Li<sub>2</sub>CdPb in Fm-3m, cell and coordinates from the r²SCAN meta-GGA / HSE06 + Boltzmann transport with a constant mean free path (remark: not checked against measurements) / transverse ordinary magnetoresistance Δρ/ρ<sub>0</sub> (three-axis mean, B × mean free path = 100 T·nm) 1.3 % / transverse ordinary magnetoresistance Δρ/ρ<sub>0</sub> (three-axis mean, B × mean free path = 1000 T·nm) 40 % / orbital magnetoresistance with field parallel to current (average of three axes, B times mean free path = 100 T nm) 0.95 % / orbital magnetoresistance with field parallel to current (average of three axes, B times mean free path = 1000 T nm) 19 %
Y2Ni2Ga in Immm, r2SCAN structure, axes a < b < c / LAK + Boltzmann transport with a constant mean free path (remark: not checked against measurements) / transverse ordinary magnetoresistance Δρ/ρ<sub>0</sub> (three-axis mean, B × mean free path = 100 T·nm) 1.5 % / transverse ordinary magnetoresistance Δρ/ρ<sub>0</sub> (three-axis mean, B × mean free path = 1000 T·nm) 34 % / orbital magnetoresistance with field parallel to current (average of three axes, B times mean free path = 100 T nm) 0.93 % / orbital magnetoresistance with field parallel to current (average of three axes, B times mean free path = 1000 T nm) 18 %
CaCu<sub>4</sub>P<sub>2</sub> in P4<sub>2</sub>/mnm, cell and coordinates from the r²SCAN meta-GGA / r2SCAN + Boltzmann transport with a constant mean free path (remark: not checked against measurements) / transverse ordinary magnetoresistance Δρ/ρ<sub>0</sub> (three-axis mean, B × mean free path = 100 T·nm) 1.4 % / transverse ordinary magnetoresistance Δρ/ρ<sub>0</sub> (three-axis mean, B × mean free path = 1000 T·nm) 40 % / orbital magnetoresistance with field parallel to current (average of three axes, B times mean free path = 100 T nm) 0.95 % / orbital magnetoresistance with field parallel to current (average of three axes, B times mean free path = 1000 T nm) 21 %
C15 Laves phase BaPd2 in Fd-3m, r2SCAN structure / PBEsol + Boltzmann transport with a constant mean free path (remark: not checked against measurements) / transverse ordinary magnetoresistance Δρ/ρ<sub>0</sub> (three-axis mean, B × mean free path = 100 T·nm) 2.1 % / transverse ordinary magnetoresistance Δρ/ρ<sub>0</sub> (three-axis mean, B × mean free path = 1000 T·nm) 110 % / orbital magnetoresistance with field parallel to current (average of three axes, B times mean free path = 100 T nm) 0.36 % / orbital magnetoresistance with field parallel to current (average of three axes, B times mean free path = 1000 T nm) 5.7 %